At the transition-state theory on rev-vdW-DF2//r²SCAN+rVV10 level, the reaction MoO2Cl* + H2 → MoHOCl(OH)* on amorphous HfO2 with 6.7 OH per nm², carrying the product of O-H* + MoO2Cl2 → O-MoO2Cl* + HCl (1.19 nm² cell, gas at 10 Pa) (remark: not checked against measurements; a lower path may exist; one patch of a glass that a learned potential made; the product can fall back, so it assumes a further step that takes 1 s; with estimated vibrations) shows a log10 of the net rate per site in s⁻¹ at 150 °C, ignoring competing reactions of -16.9, a log10 of the net rate per site in s⁻¹ at 250 °C, ignoring competing reactions of -15.9, a log10 of the net rate per site in s⁻¹ at 350 °C, ignoring competing reactions of -15.2 and a log10 of the net rate per site in s⁻¹ at 450 °C, ignoring competing reactions of -14.8.

At the transition-state theory on rev-vdW-DF2//r²SCAN+rVV10 level, the reaction MoO2Cl2 → MoO2Cl* + Cl* at a full inhibitor layer of pyridine (bound by pyridine → pyridine*; 2.5 per nm²), less one molecule per cell, on Ru (0001), bare (1.57 nm² cell, gas at 10 Pa) (remark: not checked against measurements; an upper limit; with estimated vibrations) shows a log10 of the net rate per site in s⁻¹ at 250 °C, ignoring competing reactions of 4.2, a log10 of the net rate per site in s⁻¹ at 400 °C, ignoring competing reactions of 4.2 and a log10 of the net rate per site in s⁻¹ at 550 °C, ignoring competing reactions of 4.1.

According to transition-state theory on r²SCAN+rVV10, the reaction O-[C3H9Si]* + WCl5 → O-WCl4* + [C3H9Si]Cl at a full inhibitor layer of (dimethylamino)trimethylsilane (bound by SiMe3(NMe2) + H* → SiC3H9* + C2H7N; 2.8 per nm²), less one molecule per cell, on amorphous SiO2 with 4.1 OH per 100 Å² of surface (1.45 nm² cell, gas at 10 Pa) (remark: not checked against measurements; an unconfirmed saddle; one patch of a glass that a learned potential made; the slab has a lower form; with estimated vibrations) has a log10 of the net rate per site in s⁻¹ at 250 °C, ignoring competing reactions of -9.8, a log10 of the net rate per site in s⁻¹ at 400 °C, ignoring competing reactions of -7.7 and a log10 of the net rate per site in s⁻¹ at 550 °C, ignoring competing reactions of -6.3.

At the transition-state theory on r²SCAN+rVV10 level, the reaction Mo(MeCp)(CO)2(NO) → Mo(MeCp)(CO)(NO)* + CO* (Mo(MeCp)(CO)2(NO) = dicarbonyl(methylcyclopentadienyl)(nitrosyl)molybdenum) on Cu (111), bare (0.88 nm² cell, gas at 10 Pa) (remark: this method missed its lab check on sticking probabilities; a lower path may exist; the product can fall back, so it assumes a further step that takes 1 s; the saddle may be that of another motion; with estimated vibrations) shows a log10 of the net rate per site in s⁻¹ at 150 °C, ignoring competing reactions of 4.0, a log10 of the net rate per site in s⁻¹ at 250 °C, ignoring competing reactions of 2.9, a log10 of the net rate per site in s⁻¹ at 350 °C, ignoring competing reactions of 0.1 and a log10 of the net rate per site in s⁻¹ at 450 °C, ignoring competing reactions of -1.9.

According to transition-state theory on r²SCAN+rVV10, the reaction [C5H7O2]* + Ru(tmm)(CO)3 → [C5H7O2]Ru(tmm)(CO)2* + CO (Ru(tmm)(CO)3 = tricarbonyl(trimethylenemethane)ruthenium) at a full inhibitor layer of acetylacetone (enol) (bound by Hacac → C5H7O2* + ½ H2; 2.4 per nm²) on Pt (111), bare (1.67 nm² cell, gas at 10 Pa) (remark: not checked against measurements; an unconfirmed saddle; with estimated vibrations) has a log10 of the net rate per site in s⁻¹ at 150 °C, ignoring competing reactions of -16.0, a log10 of the net rate per site in s⁻¹ at 250 °C, ignoring competing reactions of -13.3 and a log10 of the net rate per site in s⁻¹ at 350 °C, ignoring competing reactions of -11.4.

At the transition-state theory on HSE06-D3(BJ)//r²SCAN+rVV10 level, the reaction O-[C3H9Si]* + HfCl4 → O-HfCl3* + [C3H9Si]Cl at a full inhibitor layer of (dimethylamino)trimethylsilane (bound by SiMe3(NMe2) + H* → SiC3H9* + C2H7N; 2.7 per nm²) on amorphous Al2O3 with 7.2 OH per 100 Å² of surface (1.11 nm² cell, gas at 10 Pa) (remark: not checked against measurements; one patch of a glass that a learned potential made; the slab has a lower form; with estimated vibrations) shows a log10 of the net rate per site in s⁻¹ at 150 °C, ignoring competing reactions of -6.1, a log10 of the net rate per site in s⁻¹ at 250 °C, ignoring competing reactions of -5.2 and a log10 of the net rate per site in s⁻¹ at 350 °C, ignoring competing reactions of -4.6.

At the transition-state theory on rev-vdW-DF2//r²SCAN+rVV10 level, the reaction N-H* + Hf(NMe2)4 → N-Hf(NMe2)3* + HNMe2 (Hf(NMe2)4 = tetrakis(dimethylamido)hafnium) on a-Si3N4 surface at coverages of 4.3 nm⁻² for F and 4.3 nm⁻² for NH (1.16 nm² cell, gas at 10 Pa) (remark: this method missed its lab check on sticking probabilities; crowded by its periodic images; its edge-sharing tetrahedra may be unusually reactive; one patch of a glass that a learned potential made; the slab has a lower form; with estimated vibrations) shows a log10 of the net rate per site in s⁻¹ at 150 °C, ignoring competing reactions of 1.0, a log10 of the net rate per site in s⁻¹ at 250 °C, ignoring competing reactions of -0.3, a log10 of the net rate per site in s⁻¹ at 350 °C, ignoring competing reactions of -1.2 and a log10 of the net rate per site in s⁻¹ at 450 °C, ignoring competing reactions of -1.9.

At the transition-state theory on optB88-vdW//r²SCAN+rVV10 level, the reaction MoO2Cl2 → MoOCl2* + O* at a full inhibitor layer of 3-hexyne (bound by hexyne → C6H9* + ½ H2; 3.3 per nm²) on Mo (110), bare (1.54 nm² cell, gas at 10 Pa) (remark: not checked against measurements; from a constrained structure, not a true saddle; other bonds change too; the adsorbed precursor is ionized, so this holds only at about one per cell; the top may be a constrained point on the way into the layer; with estimated vibrations) shows a log10 of the net rate per site in s⁻¹ at 250 °C, ignoring competing reactions of -5.0, a log10 of the net rate per site in s⁻¹ at 400 °C, ignoring competing reactions of -4.0 and a log10 of the net rate per site in s⁻¹ at 550 °C, ignoring competing reactions of -3.4.

According to transition-state theory on r²SCAN+rVV10, the reaction [C2H5O]* + Ru(EtCp)2 → EtCp* + [C2H5O]Ru(EtCp) (Ru(EtCp)2 = bis(ethylcyclopentadienyl)ruthenium) at a full inhibitor layer of ethanol (bound by EtOH + OH* → C2H5O* + H2O; 4.5 per nm²), less one molecule per cell, on hydroxylated monoclinic ZrO2(-111), with 4.5 bridging OH per nm² (1.33 nm² cell, gas at 10 Pa) (remark: not checked against measurements; a higher saddle may lie on the way; from a constrained structure, not a true saddle; the constraint may raise the top; the separated products may be too high; with estimated vibrations) has a log10 of the net rate per site in s⁻¹ at 150 °C, ignoring competing reactions of -38.0, a log10 of the net rate per site in s⁻¹ at 250 °C, ignoring competing reactions of -31.1 and a log10 of the net rate per site in s⁻¹ at 350 °C, ignoring competing reactions of -26.4.

According to transition-state theory on optB88-vdW//r²SCAN+rVV10, the reaction HfCl4 → HfCl3* + Cl* at a full inhibitor layer of diethyl disulfide (bound by Et2S2 → 2 C2H5S*; 2.7 per nm²), less one molecule per cell, on W (110), bare (1.48 nm² cell, gas at 10 Pa) (remark: not checked against measurements; from a constrained structure, not a true saddle; the inhibitors move aside, over an unknown barrier; the rate leaves out the wait in a deeper state, so may be far too fast; the top may be a constrained point on the way into the layer; with estimated vibrations) has a log10 of the net rate per site in s⁻¹ at 150 °C, ignoring competing reactions of 4.2, a log10 of the net rate per site in s⁻¹ at 250 °C, ignoring competing reactions of 4.1 and a log10 of the net rate per site in s⁻¹ at 350 °C, ignoring competing reactions of 3.3.

According to transition-state theory on HSE06-D3(BJ)//r²SCAN+rVV10, the reaction butanal → C4H7O* + H* (as an enolate) on amorphous MoO3 with 4.1 × 10¹⁴ OH/cm² (model of Mo native oxide) (1.46 nm² cell, gas at 10 Pa) (remark: r2SCAN+rVV10 missed its lab check on sticking probabilities; a by-product's leaving isn't counted; one patch of a glass that a learned potential made; the product can fall back, so it assumes a further step that takes 1 s; with estimated vibrations) has a log10 of the net rate per site in s⁻¹ at 150 °C, ignoring competing reactions of -9.7, a log10 of the net rate per site in s⁻¹ at 250 °C, ignoring competing reactions of -10.6, a log10 of the net rate per site in s⁻¹ at 350 °C, ignoring competing reactions of -11.2 and a log10 of the net rate per site in s⁻¹ at 450 °C, ignoring competing reactions of -11.7.

At the transition-state theory on optB88-vdW//r²SCAN+rVV10 level, the reaction O-H* + MoO2Br2 → O-MoO2Br* + HBr on TiN(111), with a full layer of O in the places of the next N, and H on one O in three (0.93 nm² cell, gas at 10 Pa) (remark: r2SCAN+rVV10 missed its lab check on sticking probabilities; a structure isn't fully relaxed; crowded by its periodic images; the adsorbed molecule is an ion; the path was followed in a higher electronic state) shows a log10 of the net rate per site in s⁻¹ at 150 °C, ignoring competing reactions of 2.3, a log10 of the net rate per site in s⁻¹ at 250 °C, ignoring competing reactions of 2.0, a log10 of the net rate per site in s⁻¹ at 350 °C, ignoring competing reactions of 1.5 and a log10 of the net rate per site in s⁻¹ at 450 °C, ignoring competing reactions of 1.2.

According to transition-state theory on optB88-vdW//r²SCAN+rVV10, the reaction [C5H13O2Si]* + Ru(tmm)(CO)3 → [C5H13O2Si]Ru(tmm)(CO)2* + CO (Ru(tmm)(CO)3 = tricarbonyl(trimethylenemethane)ruthenium) at a full inhibitor layer of trimethoxy(propyl)silane (bound by Si(nPr)(OMe)3 + H* → SiC5H13O2* + CH4O; 2.0 per nm²), less one molecule per cell, on amorphous TiO2 with 4.1 OH per 100 Å² of surface (1.46 nm² cell, gas at 10 Pa) (remark: not checked against measurements; one patch of a glass that a learned potential made; with estimated vibrations) has a log10 of the net rate per site in s⁻¹ at 150 °C, ignoring competing reactions of -14.7, a log10 of the net rate per site in s⁻¹ at 250 °C, ignoring competing reactions of -12.1 and a log10 of the net rate per site in s⁻¹ at 350 °C, ignoring competing reactions of -10.3.